Simulation summary

TaRh$_{4}$Al$_{5}$ [P4/mmm]
functional: r2SCAN meta-GGA
volume: 13.9 Å³ per atom

Mg$_{3}$TiTa$_{3}$N$_{8}$ [R$\bar{3}$m]
functional: r2SCAN meta-GGA
interband ε2 (3 eV): 11
interband ε2 (5 eV): 4.3

Ba$_{4}$SbSe$_{2}$Br [I4/mmm]
functional: r²SCAN+rVV10
electron density of states mass: 0.64 m_e
effective density of conduction states at 300 K: 1.3e+19 per cm³
distance to the next conduction band: 0.00 eV
hole mass: 0.43 m_e
hole density of states mass: 0.73 m_e
effective density of valence states at 300 K: 1.6e+19 per cm³

Zr$_{2}$TiNi$_{4}$As$_{4}$ [Pm]
functional: r2SCAN meta-GGA
elastic constant (C46): -0.4 GPa

K$_{2}$CrSnF$_{6}$ [C2/m]
functional: r²SCAN+SOC
orbital moments (spins along [0.78 0 1], Cr): -0.036 μB
orbital moments (spins along b, Cr): -0.011 μB

RbGa$_{2}$Bi$_{2}$ [I4/mmm]
functional: r²SCAN+rVV10
permittivity at 633 nm (ε1): 7.1
permittivity at 633 nm (ε2): 14

Ba$_{4}$SrInGa$_{5}$ [P$\bar{6}$m2]
functional: r2SCAN meta-GGA
wavelength (dip in reflectance): 440 nm
reflectance (dip in reflectance): 46 %

ErYMgS$_{4}$ [Imma]
functional: r²SCAN shifted to the HSE06 gap
remark: 4f levels left out
onset of direct absorption at 1 per μm: 3.55 eV
computed onset above band gap: 0.77 eV
onset of direct absorption at 10 per μm: 3.91 eV
direct absorption at 589 nm: 0.00 per μm
efficiency of an ideal solar cell 0.5 μm thick by direct absorption: 1.3 %

monocalcium aluminate (CaAl$_{2}$O$_{4}$) [P2$_{1}$/m]
functional: r2SCAN meta-GGA
elastic constant (C44): 82.5 GPa
elastic constant (C55): 56.1 GPa
elastic constant (C66): 136 GPa
elastic constant (C15): 2.0 GPa
elastic constant (C25): -2.0 GPa
elastic constant (C35): 1.9 GPa

Sc$_{2}$UO$_{6}$ [P4$_{2}$/mnm]
functional: r2SCAN meta-GGA
electrons per atom (filled shells, Sc 3d): 1.1
band centre from the valence band top (filled shells, Sc 3d): -2.57 eV
electrons per atom (filled shells, U 6d): 1.6
band centre from the valence band top (filled shells, U 6d): -3.34 eV
electrons per atom (filled shells, U 5f): 2.4
band centre from the valence band top (filled shells, U 5f): -1.90 eV

W$_{2}$GaSi$_{3}$ [P4mm]
functional: r2SCAN meta-GGA
states at the Fermi level per eV per atom of its element (W 5d): 0.74
states at the Fermi level per eV per atom of its element (Ga 4s): 0.010
states at the Fermi level per eV per atom of its element (Ga 4p): 0.064
states at the Fermi level per eV per atom of its element (Si 3p): 0.058

NiCoPuO$_{6}$ [P$\bar{3}$1c]
functional: r²SCAN+U
net magnetic moment: 0.33 μB per atom

LaCo$_{3}$SiB [P6/mmm]
functional: r2SCAN meta-GGA
electrons per atom (filled shells, La 5d): 2.5
band centre from the Fermi level (filled shells, La 5d): -3.17 eV
electrons per atom (filled shells, La 4f): 0.3
band centre from the Fermi level (filled shells, La 4f): -1.89 eV
electrons per atom (filled shells, Co 3d): 7.9
band centre from the Fermi level (filled shells, Co 3d): -1.88 eV

WMo$_{3}$Se$_{4}$S$_{4}$ [P3m1]
functional: r²SCAN+rVV10
gap slope with pressure: -23.8 meV/GPa
computed gap slope with log volume: 0.95 eV
computed least direct gap slope with log volume: -1.34 eV
hydrostatic bulk modulus: 39.9 GPa

GeNbS$_{3}$ [Pnma]
functional: r²SCAN+rVV10
permittivity at 633 nm (ε1): 4.7
permittivity at 633 nm (ε2): 7.5

GaSnBi$_{2}$ [P4/mmm]
functional: r²SCAN+rVV10
states at Fermi level with spin-orbit coupling: 0.63 per eV per atom

Ca4Ag3Al [Pmm2]
functional: r2SCAN meta-GGA
formation energy: -0.27 eV per atom

Rh$_{2}$ZnSn [Fm$\bar{3}$m]
functional: r2SCAN meta-GGA
reflectance (450 nm): 43 %
reflectance (550 nm): 49 %
reflectance (633 nm): 47 %
reflectance (650 nm): 46 %

Pd$_{8}$Sb$_{2}$P [C2/m]
functional: r2SCAN meta-GGA
states at the Fermi level: 0.38 per eV per atom

SrPt$_{2}$ZnGa$_{2}$ [P$\bar{3}$m1]
functional: r2SCAN meta-GGA
interband ε2 (0.5 eV): 39
interband ε2 (0.75 eV): 22
interband ε2 (1 eV): 15
interband ε2 (1.25 eV): 8.2
interband ε2 (1.5 eV): 6.4
interband ε2 (2 eV): 7.6

C$_{15}$H$_{16}$Br$_{2}$Cl$_{2}$O$_{4}$V [P2/c]
functional: r²SCAN+rVV10
net magnetic moment: 0.00 μB per atom

ZrCu4Ag [F-43m]
functional: r2SCAN meta-GGA
elastic constant (C11): 232 GPa
elastic constant (C12): 112 GPa
elastic constant (C44): 76.1 GPa

BaCaRh$_{2}$In$_{4}$ [Amm2]
functional: r2SCAN meta-GGA
nearest neighbours (Rh–In): 2.75 Å
nearest neighbours (Ba–Rh): 2.93 Å
nearest neighbours (Ca–Rh): 2.95 Å

Pd$_{8}$PtAs$_{2}$ [C2/m]
functional: r2SCAN meta-GGA
computed band gap: 0.00 eV